| Crystal | Symmetry | System | Method | Remark | Result |
|---|---|---|---|---|---|
| Ba2P2S6 | P21/c | holes | HSE06 + spin-orbit coupling | - | (PF/τ)_max (300 K) 16 ×10¹⁰ W/(m K² s); (PF/τ)_max (600 K) 22 ×10¹⁰ W/(m K² s); (PF/τ)_max (900 K) 24 ×10¹⁰ W/(m K² s) |
| zirconium nitride Zr3N4 | No. 62 | electrons in the conduction band | r2SCAN + spin-orbit coupling | - | (PF/τ)_max (300 K) 14 ×10¹⁰ W/(m K² s); (PF/τ)_max (600 K) 21 ×10¹⁰ W/(m K² s); (PF/τ)_max (900 K) 25 ×10¹⁰ W/(m K² s) |
| strontium scandium rhodium oxide Sr3ScRhO6 | No. 167 | hole carriers | HSE06 + spin-orbit coupling | - | (PF/τ)_max (300 K) 8.6 ×10¹⁰ W/(m K² s); (PF/τ)_max (600 K) 12 ×10¹⁰ W/(m K² s); (PF/τ)_max (900 K) 13 ×10¹⁰ W/(m K² s) |
| NaZnSiO4H | No. 19 | hole carriers | r2SCAN + spin-orbit coupling | - | (PF/τ)_max (300 K) 15 ×10¹⁰ W/(m K² s); (PF/τ)_max (600 K) 22 ×10¹⁰ W/(m K² s); (PF/τ)_max (900 K) 24 ×10¹⁰ W/(m K² s) |
| CdCu2GeTe3Se | No. 8 | electrons in the conduction band | r2SCAN + spin-orbit coupling | The undoped crystal's own electrons and holes change the coefficient by 10 μV/K or more up to 10¹⁹ per cm³ at 300 K, up to 10¹⁹ at 600 K and up to 10²⁰ at 900 K, and the second set's often at heavier doping and lower temperature too. Those values hang on the gap, and on giving electrons and holes the same relaxation time. r2SCAN usually makes a gap too narrow. HSE06 gives these bands a gap of 0.52 eV | (PF/τ)_max (300 K) 2.9 ×10¹⁰ W/(m K² s); (PF/τ)_max (600 K) 9.6 ×10¹⁰ W/(m K² s); (PF/τ)_max (900 K) 17 ×10¹⁰ W/(m K² s) |
| tungsten telluride WTe2 | No. 31 | electrons in the conduction band | r2SCAN + spin-orbit coupling | The undoped crystal's own electrons and holes change the coefficient by 10 μV/K or more up to 10²⁰ per cm³ at 300 K, up to 10²⁰ at 600 K and up to 10²¹ at 900 K, and the second set's often at heavier doping and lower temperature too. Those values hang on the overlap, and on giving electrons and holes the same relaxation time. r2SCAN can close a real gap. HSE06 gives these bands no gap | (PF/τ)_max (300 K) 6.2 ×10¹⁰ W/(m K² s); (PF/τ)_max (600 K) 15 ×10¹⁰ W/(m K² s); (PF/τ)_max (900 K) 21 ×10¹⁰ W/(m K² s) |
| titanium sulfide TiS3 | No. 11 | hole carriers | r2SCAN + spin-orbit coupling | The undoped crystal's own electrons and holes change the coefficient by 10 μV/K or more up to 10¹⁹ per cm³ at 600 K and up to 10¹⁹ at 900 K, and the second set's often at heavier doping and lower temperature too. Those values hang on the gap, and on giving electrons and holes the same relaxation time. r2SCAN usually makes a gap too narrow. HSE06 gives these bands a gap of 1.08 eV | (S²σ/τ)_max at T = 300 K subject to abs(S) ≥ 100 μV/K 7.2 ×10¹⁰ W/(m K² s); (S²σ/τ)_max at T = 600 K subject to abs(S) ≥ 100 μV/K 23 ×10¹⁰ W/(m K² s) |
| Ho2O2CN2 | No. 164 | hole carriers | HSE06 | - | (PF/τ)_max (300 K) 19 ×10¹⁰ W/(m K² s); (PF/τ)_max (600 K) 37 ×10¹⁰ W/(m K² s); (PF/τ)_max (900 K) 52 ×10¹⁰ W/(m K² s) |
| Mg4P6N12Te | No. 217 | hole carriers | r2SCAN + spin-orbit coupling | - | (PF/τ)_max (300 K) 8.2 ×10¹⁰ W/(m K² s); (PF/τ)_max (600 K) 9.9 ×10¹⁰ W/(m K² s); (PF/τ)_max (900 K) 8.6 ×10¹⁰ W/(m K² s) |
| InTeO3Cl | No. 14 | electrons in the conduction band | HSE06 + spin-orbit coupling | - | (PF/τ)_max (300 K) 10 ×10¹⁰ W/(m K² s); (PF/τ)_max (600 K) 27 ×10¹⁰ W/(m K² s); (PF/τ)_max (900 K) 39 ×10¹⁰ W/(m K² s) |
| double perovskite UCaSr2O6 | - | electrons in the conduction band | r2SCAN + spin-orbit coupling | The electrons are so heavy that they may hop rather than move in bands, which the calculation assumes | (PF/τ)_max (300 K) 0.36 ×10¹⁰ W/(m K² s); (PF/τ)_max (600 K) 0.19 ×10¹⁰ W/(m K² s); (PF/τ)_max (900 K) 0.13 ×10¹⁰ W/(m K² s) |
| SnLaSbO6 | No. 149 | hole carriers | HSE06 + spin-orbit coupling | - | (PF/τ)_max (300 K) 24 ×10¹⁰ W/(m K² s); (PF/τ)_max (600 K) 30 ×10¹⁰ W/(m K² s); (PF/τ)_max (900 K) 30 ×10¹⁰ W/(m K² s) |
| AgGaSe2O8 | No. 12 | electrons in the conduction band | HSE06 + spin-orbit coupling | - | (PF/τ)_max (300 K) 2.7 ×10¹⁰ W/(m K² s); (PF/τ)_max (600 K) 7.6 ×10¹⁰ W/(m K² s); (PF/τ)_max (900 K) 14 ×10¹⁰ W/(m K² s) |
| ZnBa3ON2 | No. 123 | electrons in the conduction band | r2SCAN + spin-orbit coupling | The undoped crystal's own electrons and holes change the coefficient by 10 μV/K or more up to 10¹⁸ per cm³ at 600 K and up to 10¹⁹ at 900 K, and the second set's often at heavier doping and lower temperature too. Those values hang on the gap, and on giving electrons and holes the same relaxation time. r2SCAN usually makes a gap too narrow. HSE06 gives these bands a gap of 1.21 eV | (S²σ/τ)_max at T = 600 K subject to abs(S) ≥ 100 μV/K 24 ×10¹⁰ W/(m K² s) |
| indium gallium oxide InGa3O6 | No. 2 | electrons in the conduction band | HSE06 + spin-orbit coupling | - | (PF/τ)_max (300 K) 2.1 ×10¹⁰ W/(m K² s); (PF/τ)_max (600 K) 5.9 ×10¹⁰ W/(m K² s); (PF/τ)_max (900 K) 11 ×10¹⁰ W/(m K² s) |
| ScB3O6 | C2 | holes | r2SCAN + spin-orbit coupling | - | (PF/τ)_max (300 K) 6.4 ×10¹⁰ W/(m K² s); (PF/τ)_max (600 K) 13 ×10¹⁰ W/(m K² s); (PF/τ)_max (900 K) 15 ×10¹⁰ W/(m K² s) |